rhombohedral La5Y3Sb8 [No. 166]; r²SCAN+rVV10; calculated E_g (with SOC): 0.00 eV
orthorhombic Rh4SnAs3 [No. 44]; DFT-r2SCAN; calculated E_g (with SOC): 0.00 eV
hexagonal AgTaS2 [No. 194]; DFT-HSE06; calculated E_g (with SOC): 0.00 eV
tetragonal Cs2PuCl4 [No. 139]; r²SCAN+rVV10; calculated E_g (with SOC): 0.00 eV
Sc2TeSe [P63/mmc]; DFT-HSE06; calculated E_g (with SOC): 0.00 eV
orthorhombic Ba4BiScTi4O15 [No. 65]; DFT-r2SCAN; calculated E_g (with SOC): 1.94 eV
hexagonal SrPd6Sn4 [No. 187]; DFT-r2SCAN; calculated E_g (with SOC): 0.00 eV
tetragonal TaNi12Ga3 [No. 123]; DFT-r2SCAN; calculated E_g (with SOC): 0.00 eV
Y2AuN [Cmcm]; DFT-r2SCAN; calculated E_g (with SOC): 0.00 eV
orthorhombic CaBi3O7 [No. 62]; DFT-HSE06; calculated E_g (with SOC): 0.00 eV
tetragonal Sr4GaSb4 [No. 137]; DFT-HSE06; calculated E_g (with SOC): 0.00 eV
monoclinic Au3SnBi [No. 14]; DFT-r2SCAN; calculated E_g (with SOC): 0.00 eV
tetragonal CaYMg2Au4 [No. 123]; DFT-r2SCAN; calculated E_g (with SOC): 0.00 eV
tetragonal La5Sb4As [No. 139]; r²SCAN+rVV10; calculated E_g (with SOC): 0.00 eV
tetragonal CrMn2Ir [No. 123]; DFT-r2SCAN; calculated E_g (with SOC): 0.00 eV
Ba2Cu2SbO6 [C2/m]; r²SCAN+U; calculated E_g (with SOC): 0.00 eV
Fe5NiIr4 [P4/mmm]; DFT-r2SCAN; calculated E_g (with SOC): 0.00 eV
LaIr5P2 [Immm]; DFT-r2SCAN; calculated E_g (with SOC): 0.00 eV
rhombohedral Rb4LaAc3S8 [No. 166]; DFT-HSE06; calculated E_g (with SOC): 3.56 eV
orthorhombic PtSbTe [No. 31]; r²SCAN+rVV10; calculated E_g (with SOC): 0.00 eV
orthorhombic Pt3Cu3Ga2 [No. 47]; DFT-r2SCAN; calculated E_g (with SOC): 0.00 eV
cubic Ti6IrIn [No. 200]; DFT-r2SCAN; calculated E_g (with SOC): 0.00 eV
YHfIr [Pnma]; DFT-r2SCAN; calculated E_g (with SOC): 0.00 eV
rhombohedral Ba2RhPt [No. 160]; r²SCAN+rVV10; calculated E_g (with SOC): 0.00 eV